## O⁻ formation from gaseous SbOF3 by electron-induced ion-pair dissociation, leaving SbF3⁺
PBE0-D3(BJ)//ωB97X-D3(BJ) results
remark: not checked against measurements
0 K thermochemical threshold energy: 12.32 eV

## gas-phase EI fragmentation pathway TaClBr4 + e⁻ → TaBr4 + Cl⁺ + 2e⁻
ωB97M-V//ωB97X-D3(BJ) results
remark: not checked against measurements
0 K thermochemical threshold energy: 16.39 eV

## the gas-phase ion-pair formation e⁻ + CH3CHFCH3 → CH3CHFCH2⁺ (rearranged) + H⁻ + e⁻, parent molecule: 2-fluoropropane
B2GP-PLYP-D3(BJ)//ωB97X-D3(BJ) results
remark: not checked against measurements
0 K thermochemical threshold energy: 10.62 eV

## Sb⁺ production in the gas phase through e⁻ + SbS → Sb⁺ + S + 2e⁻
r²SCAN-D4//ωB97X-D3(BJ) results
remark: not checked against measurements; an atom's spin-orbit lowering may be too small
0 K thermochemical threshold energy: 12.59 eV

## gas-phase dissociative ionization e⁻ + CH2FCH=CH2 → allyl + F⁺ + 2 e⁻, parent molecule: 3-fluoropropene, allyl: allyl radical
CCSD(T)//ωB97X-D3(BJ) results
0 K thermochemical threshold energy: 21.47 eV

## gas-phase dissociative ionization e⁻ + SnH2(OMe)2 → SnH2(OMe)⁺ + OCH3 + 2 e⁻
B2GP-PLYP-D3(BJ)//ωB97X-D3(BJ) results
remark: not checked against measurements
0 K thermochemical threshold energy: 10.63 eV

## gas-phase dissociative ionization e⁻ + Mo(NtBu)2(NH2)2 → Mo(NtBu)2(NH2) + NH2⁺ + 2 e⁻
PBE0-D3(BJ)//ωB97X-D3(BJ) results
remark: not checked against measurements
0 K thermochemical threshold energy: 14.65 eV

## gas-phase dissociative ionization e⁻ + GeMe3(SiMe3) → GeMe2(SiMe3)⁺ + CH3 + 2 e⁻
B2GP-PLYP-D3(BJ)//ωB97X-D3(BJ) results
remark: not checked against measurements
0 K thermochemical threshold energy: 9.24 eV

## gas-phase dissociative ionization e⁻ + SnH3(OMe) → SnH2(OMe)⁺ + H + 2 e⁻
B2GP-PLYP-D3(BJ)//ωB97X-D3(BJ) results
remark: not checked against measurements
0 K thermochemical threshold energy: 10.31 eV

## the gas-phase ion-pair formation e⁻ + W(CO)4(CNMe) → W(CO)3(CNMe)⁻ + CO⁺ + e⁻, CNMe: methyl isocyanide
B2GP-PLYP-D3(BJ)//ωB97X-D3(BJ) results
remark: not checked against measurements
0 K thermochemical threshold energy: 14.52 eV

## gas-phase ion-pair formation e⁻ + NHiPr → NiPr⁺ (rearranged) + H⁻ + e⁻, parent molecule: isopropylaminyl radical
B2GP-PLYP-D3(BJ)//ωB97X-D3(BJ) results
remark: not checked against measurements
0 K thermochemical threshold energy: 9.45 eV

## the gas-phase dissociative electron attachment e⁻ + Ti(NH2)2(NMe2)2 → Ti(NH2)2(NMe2) + NMe2⁻
PBE0-D3(BJ)//ωB97X-D3(BJ) results
remark: not checked against measurements
0 K thermochemical threshold energy: 2.70 eV